Computed values

Within DFT-PBE, In3Sc4N7 in C2/m, no. 12 (+2% uniaxial strain along [010]) is found to have an effective mass of electrons of 0.90 m₀.

Within DFT-PBE, ZrGe2O6 in C222, no. 21 is found to have a ρ_calc of 3.082 g cm⁻³, a mean NN distance of 1.787 Å, an a-axis length of 5.513 Å, a unit-cell parameter b of 10.31 Å, a lattice parameter c of 6.300 Å and an average Zr-site bond length (4 nearest neighbors) of 1.946 Å.

Ga3CoCa2 in Fmmm, no. 69 was studied in DFT-PBE, where its a-axis length equals 7.371 Å, its unit-cell parameter b equals 8.879 Å and its lattice parameter c equals 15.33 Å.

PbGe5 in P3m1 was studied in r2SCAN+SOC, where its N(E) within ~0.2 eV of EF equals 0.118 states/eV per atom.